Calculated properties

Q: What does r2SCAN with half a core hole give for an O atom (neighbours Zn at 1.86 Å (which has 4 O), Ga at 2.03 Å (6 O), Zn at 2.11 Å (5 O), In at 2.24 Å (6 O)) in a-InGaZnO$_{4}$ (pristine, quenched model 7, 1 eV broadening, energies calibrated against the measured ZnO peak) (remark: not checked against measurements; a learned potential made the glass)?
A: The peak cross-section of the O K-edge absorption (1st of 4 peaks) is 1.17 Mb, the peak cross-section of the O K-edge absorption (2nd of 4 peaks) is 1.02 Mb, the peak cross-section of the O K-edge absorption (3rd of 4 peaks) is 1.00 Mb and the peak cross-section of the O K-edge absorption (4th of 4 peaks) is 0.38 Mb.